Computed values

Compound  Symmetry  Case  Functional  Density of states within about 0.2 eV of the Fermi level [states/eV per atom]  Energy relative to the unstrained cell [meV/atom]  Shear stress [GPa]
TaTi3Si3Ge  Pm, No. 6  +2.4% shear strain between [100] and [010]  DFT (PBEsol)  0.597  1.838  1.648